Simulation summary

When the hop of a single Cu impurity into an adjacent Ru vacancy in Ru (P63/mmc, no. 194) (jump vector (1, 1, 0) in fractional coordinates, jump length 2.7 Å) is calculated with r2SCAN + a wind-force scattering model (remark: this method missed its lab check; the calculated sign isn't robust; its sign is often wrong in transition metals), the electromigration wind-force coefficient K, Z*_wind × ρ, with j parallel to the jump vector (negative = force in the direction of electron flow) is 2 μΩ·cm.